Calculated properties

crystal; symmetry; functional; remark; result
MgScGaS4; Imma; PET-OMAD-S (machine-learned potential); -; energy of formation -1.37 eV per atom
TaVTi4Ga2; I4/mmm; GGA-PBEsol; without LO-TO splitting; top optical phonon 279 cm⁻¹
Ti4NiZn; P4/mmm; PET-OMat-S (machine-learned potential); -; "shear modulus (Hill average) 48.85 GPa; Young's modulus (Hill average) 128.6 GPa; elastic constant C11 181.8 GPa; elastic constant C12 72.12 GPa; elastic constant C13 104.5 GPa; elastic constant C33 130.7 GPa"
Hg2Zn3S3Te2; R3m; GGA-PBEsol; -; lowest optical phonon at the zone centre (negative if imaginary) 15.96 cm⁻¹
Hf2VS3Se3; R3; rVV10; -; "density of states within about 0.2 eV of the Fermi level 0.524 states/eV per atom; spin polarisation near the Fermi level 87.04 %; largest spin moment on one atom 1.212 μB"
Zr5Zn; P-62m; GGA-PBEsol; -; volume 20.9 Å³ per atom
CaMg5As4; P-3m1; GGA-PBEsol; -; elastic Debye temperature 351.1 K
LiZn2GaSe4; I-42m; PBEsol on HSE06 bands + spin-orbit coupling; -; "electron mobility at 300 K (mean over directions) 453.2 cm²/(V s); electron mobility at 300 K (in the basal plane) 458.9 cm²/(V s); electron mobility at 300 K (along c) 441.8 cm²/(V s); hole mobility at 300 K (mean over directions) 54.13 cm²/(V s); hole mobility at 300 K (in the basal plane) 49.68 cm²/(V s); hole mobility at 300 K (along c) 63.04 cm²/(V s)"